DFT results

r2SCAN predicts that the Re-Ag-Ga compound Re2AgGa in P4/mmm, tetragonal (under 4 GPa pressure) has an average DOS within approximately ±0.2 eV of the Fermi level of 0.822 states/eV per atom and a mean Fermi speed of 4.601 10⁵ m/s.

rSCAN gives Mn2OS in P-6m2, hexagonal (under 10 GPa pressure) an average DOS within approximately ±0.2 eV of the Fermi level of 0.535 states/eV per atom, a mean Fermi speed of 2.674 10⁵ m/s, a spin polarization near the Fermi level of -4.81 % and a highest spin magnetic moment among all atomic sites of 2.871 μ_B.

revPBE gives AgLiO in P4/mmm an average DOS within approximately ±0.2 eV of the Fermi level of 0.105 states/eV per atom.

LDA predicts that the Nb-Ni compound NbNi4 in I4/m, tetragonal has an average DOS within approximately ±0.2 eV of the Fermi level of 1.091 states/eV per atom.

optB88-vdW predicts that IrSi2 (iridium silicide) in Fm-3m, cubic has an average DOS within approximately ±0.2 eV of the Fermi level of 0.371 states/eV per atom and a mean Fermi speed of 7.383 10⁵ m/s.

LDA predicts that FeNiBP in Pm has an average DOS within approximately ±0.2 eV of the Fermi level of 0.587 states/eV per atom.

PBE predicts that TiWC (titanium tungsten carbide) in P3m1, trigonal (under 10 GPa pressure) has an average DOS within approximately ±0.2 eV of the Fermi level of 0.321 states/eV per atom and a mean Fermi speed of 2.246 10⁵ m/s.

PBE predicts that gallium(II) sulfide (GaS) in P6_3/mmc, hexagonal (NiAs-type before relaxation) has an average DOS within approximately ±0.2 eV of the Fermi level of 0.296 states/eV per atom and a mean Fermi speed of 7.610 10⁵ m/s.